First-principles data

Within ωB97M-V//ωB97X-D3(BJ), the gas-phase dissociative electron attachment e⁻ + NHSiMe3 → (CH3)2SiNH⁻ + CH3 (parent molecule: trimethylsilylaminyl radical) (remark: not checked against measurements) is found to have a thermodynamic threshold (T = 0 K) of 1.83 eV. the gas-phase DI process e⁻ + Hf(SiH3)4 → Hf(SiH3)3⁺ + SiH3 + 2e⁻ accompanied by isomerization of the fragment ion was studied in PBE0-D3(BJ)//ωB97X-D3(BJ) (remark: not checked against measurements), where its thermodynamic threshold (T = 0 K) equals 9.15 eV. F⁺ fragment ion production via e⁻ + InF2I → InFI + F⁺ + 2e⁻ in the gas phase was studied in CCSD(T)//ωB97X-D3(BJ) (remark: not checked against measurements), where its thermodynamic threshold (T = 0 K) equals 21.80 eV. Within ωB97M-V//ωB97X-D3(BJ), the Cl⁻ + SiHCl2SiCl2⁺ ion-pair channel of gas-phase Si2HCl5 under electron impact (parent molecule: pentachlorodisilane) (remark: not checked against measurements) is found to have a thermodynamic threshold (T = 0 K) of 8.43 eV. electron-impact cracking of CHFClBr gas to CHFBr⁺ + Cl + 2e⁻ was studied in B2GP-PLYP-D3(BJ)//ωB97X-D3(BJ) (remark: this method's mean absolute error is over its lab check's limit), where its thermodynamic threshold (T = 0 K) equals 11.63 eV. Within B2GP-PLYP-D3(BJ)//ωB97X-D3(BJ), the gas-phase dissociative electron attachment e⁻ + MoCp2F2 → MoCp2F⁻ + F (remark: not checked against measurements) is found to have a thermodynamic threshold (T = 0 K) of 3.07 eV. the gas-phase dissociative ionization e⁻ + Mg(EtCp)2 → Mg(EtCp) + EtCp⁺ + 2 e⁻ was studied in ωB97M-V//ωB97X-D3(BJ) (remark: not checked against measurements; a ground state's spin is unsure), where its thermodynamic threshold (T = 0 K) equals 11.44 eV. Within ωB97M-V//ωB97X-D3(BJ), the gas-phase dissociative ionization e⁻ + SiH(NMe2) → Si(NMe2)⁺ + H + 2 e⁻ (remark: not checked against measurements) is found to have a thermodynamic threshold (T = 0 K) of 9.49 eV. the reaction CI2(g) + e⁻ → CI(g) + I⁻(g) was studied in CCSD(T)//ωB97X-D3(BJ) (remark: not checked against measurements), where its thermodynamic threshold (T = 0 K) equals -0.90 eV. Within r²SCAN-D4//ωB97X-D3(BJ), the gas-phase dissociative electron attachment e⁻ + n-C3F7 → C2F5⁻ + CF2 (parent molecule: heptafluoropropyl radical) (remark: not checked against measurements) is found to have a thermodynamic threshold (T = 0 K) of 0.79 eV. Within B2GP-PLYP-D3(BJ)//ωB97X-D3(BJ), the gas-phase dissociative ionization e⁻ + AlMe(SH) → AlMe⁺ + SH + 2 e⁻ (remark: not checked against measurements) is found to have a thermodynamic threshold (T = 0 K) of 10.25 eV. the gas-phase ion-pair formation e⁻ + SiH2(NHMe2) → SiH(NHMe2)⁺ + H⁻ + e⁻ was studied in CCSD(T)//ωB97X-D3(BJ) (remark: not checked against measurements), where its thermodynamic threshold (T = 0 K) equals 8.63 eV. non-resonant production of the C⁺/I⁻ ion pair by electron impact on gaseous CI was studied in CCSD(T)//ωB97X-D3(BJ) (remark: not checked against measurements), where its thermodynamic threshold (T = 0 K) equals 10.90 eV. Within B2GP-PLYP-D3(BJ)//ωB97X-D3(BJ), the gas-phase dissociative electron attachment e⁻ + thd → (CH3)3CCCHC(O)C(CH3)3⁻ + O (parent molecule: the neutral radical of the 2,2,6,6-tetramethyl-3,5-heptanedionato ligand) (remark: not checked against measurements) is found to have a thermodynamic threshold (T = 0 K) of 3.78 eV. Within PBE0-D3(BJ)//ωB97X-D3(BJ), the gas-phase ion-pair formation e⁻ + c-C4H6F2 → C4H5F2⁺ (SMILES FC1(F)[CH]CC1) (rearranged) + H⁻ + e⁻ (parent molecule: 1,1-difluorocyclobutane) (remark: not checked against measurements) is found to have a thermodynamic threshold (T = 0 K) of 10.65 eV. Within r²SCAN-D4//ωB97X-D3(BJ), the gas-phase dissociative electron attachment e⁻ + InOBr → InO⁻ + Br (remark: not checked against measurements) is found to have a thermodynamic threshold (T = 0 K) of 0.64 eV.